According to r²SCAN+rVV10//rev-vdW-DF2, the surface reaction N2O_ads → NO_ads + N_ads on Mo(110) with 1.8 × 10¹⁴ cm⁻² of preadsorbed CH2CHCHCH2 (1.12 nm² cell) (remark: the same calculation in rev-vdW-DF2 missed its lab check on clean surfaces' barriers; the layer has a lower arrangement that the search missed; the layer rearranges into a higher form than its reference, and a lower one may exist; the clean surface's value is doubtful) has a ΔEa,app (covered − clean), with gas-phase reference states of -0.02 eV.

At the optB88-vdW//rev-vdW-DF2 level, the reaction Ni(CH2CHCH2)2* → Ni(CH2CHCH2)* + CH2CHCH2* on Ni-terminated δ-Ni2Si(100) (axes b < a < c) precovered with 13.4 Si per nm² (1.05 nm² cell) (remark: the same calculation in rev-vdW-DF2 missed its lab check on clean surfaces' barriers; the surface itself rearranges; the clean surface was searched harder than the layer; it binds differently on the clean surface) shows a ΔEa,app (covered − clean), with gas-phase reference states of -0.13 eV.

At the rev-vdW-DF2 level, the reaction Ru(dmpd)2* + H* → Ru(dmpd)* + Hdmpd* on Ru(0001) precovered with 5.0 H per nm² (1.59 nm² cell, Hdmpd: 2,4-dimethyl-1,3-pentadiene, dmpd: 2,4-dimethylpentadienyl) (remark: this method missed its lab check on clean surfaces' barriers; the search may have missed a lower arrangement of the layer; the clean surface's value is doubtful; the clean surface was searched harder than the layer; only an estimate, as no saddle converged; the clean surface's cell may differ in width) shows a ΔEa,app (covered − clean), with gas-phase reference states of 0.25 eV.

At the RPBE//rev-vdW-DF2 level, the reaction PtCl2(CO)2* → PtCl2(CO)* + CO* on Si-terminated PtSi(011) (axes b < a < c) precovered with 3.8 CH3 per nm² (1.58 nm² cell) (remark: only an estimate, as no saddle converged; the clean surface's value is doubtful; further bonds break past the saddle) shows a ΔEa,app (covered − clean), with gas-phase reference states of 0.62 eV.